First-principles data

1. C on Si's site with added H near the interface of SiO2 on 4H-SiC(11-20), 0.9 Å into the 4H-SiC from interface 1: DFT-HSE06 (remark: one site in one model; this method missed its lab check) defect level (+1/-1) above EV of 4H-SiC 1.75 eV